- Mg3Pd2PtZn3 (P-62m): r²SCAN ε″ (interband, 3 eV) 10, ε″ (interband, 5 eV) 5.2